Calculated properties

* orthorhombic Cs2SnF4 (cesium tin fluoride) (space group Fmm2): DD-r2SCANH with spin-orbit coupling bandgap difference (lowest direct − fundamental, DD-r2SCANH) 0.19 eV
* tetragonal LaLuO2Te (space group P4/nmm): r2SCAN+rVV10 D_calc 7.88 g/cm^3, energy above the convex hull of competing phases 35 meV atom⁻¹, E_coh 6.65 eV per atom
* orthorhombic InOCl (space group Pmmn): HSE06+D3 formation energy from the elements -1.54 eV per atom
* InTeBr (space group P21/c): optB86b-vdW formation energy from the elements -0.53 eV per atom
* tetragonal TaSiAs (space group P4/nmm): DFT-HSE06 computed E_g 0.00 eV
* tetragonal ZnSb2 (zinc antimonide) (space group P43212): r2SCAN+rVV10 energy above the convex hull of competing phases 73 meV atom⁻¹
* tetragonal BaGa3Sn intermetallic (space group I4mm): DFT-r2SCAN solar absorptance of a flat surface 38 %, localised surface plasmon Q factor (−ε_1/ε_2) for 633 nm light 0.00, reflectance (633 nm) 58 %, visible light transmittance of a film 10 nm thick 16 %, reflectivity difference ΔR between polarisations at λ = 633 nm 3 points, average interband ε_2 from 800 to 2500 nm 31.5
* AcBiTe4 (space group P4/nmm): r2SCAN+rVV10 width of the hyperbolic energy window 1.92 eV, chroma √(a*² + b*²) 9, CIE L* 79, CIELAB a* 1, CIELAB b* 9, smallest principal plasma frequency ħω_p 0.42 eV
* LaTcSi2 (space group Cmcm): a learned potential, Reuss's bound at 300 K, on a structure that the potential relaxed and DFT didn't Reuss bulk modulus at 300 K from a machine-learning interatomic potential 109.3 GPa
* PbPtI6 (space group P312): DFT-r2SCAN I EFG V_zz 78.13 10²¹ V/m², asymmetry parameter of the electric field gradient at the iodine site 0.50, C_Q(¹²⁷I) 1299.7 MHz
* cubic ZrWRe2 intermetallic (space group Fm-3m): DFT-r2SCAN formation energy from the elements -0.21 eV per atom
* hexagonal KTl2 intermetallic (space group P63/mmc): DFT-r2SCAN solar absorptance of a flat surface 28 %, localised surface plasmon Q factor (−ε_1/ε_2) for 800 nm light 0.83, reflectance (800 nm) 71 %, visible light transmittance of a film 10 nm thick 39 %, reflectivity difference ΔR between polarisations at λ = 800 nm 1 points, median-to-maximum ratio of the plasma frequencies along the three principal axes 1
* triclinic LiZnI7 (lithium zinc iodide) (space group P1): DFT-r2SCAN formation energy from the elements -0.51 eV per atom
* monoclinic Ti3Sn4Ge2F24 (space group P21/c): rev-vdW-DF2, at 0 K, by one route spontaneous polarization P_s 0.0 μC cm⁻²
* rhombohedral Li2MgB2 (lithium magnesium boride) (space group R-3m): r2SCAN+rVV10 formation energy from the elements -0.13 eV per atom
* trigonal TaMoS4 (tantalum molybdenum sulfide) (space group P3m1): r2SCAN, from the optical spectrum ω_p,intra 3.31 eV